| Crystal | Symmetry | System | Theory | Result |
|---|---|---|---|---|
| monoclinic S1 Se1 Zr1 | P2/m | - | PET-OMat-S+D3(BJ) (machine-learned potential) | atomic volume 23 Å^3/atom |
| CdCN2 | R-3m | (11-20) surface, 15.9 Å film | sX-LDA | ionization potential 5.6 eV |
| trigonal Ag1 Al2 Au2 Sr1 | P-3m1 | - | DFT (PBEsol) | lowest optical-branch frequency at the BZ center (negative for an imaginary mode) 65.09 cm-1 |
| hexagonal Al3 Ir1 Mg2 | P63/mmc | neutral Al_Mg center, 36-atom cell | HSEsol | DOS near EF (about ±0.4 eV) 0.322 states/eV per atom |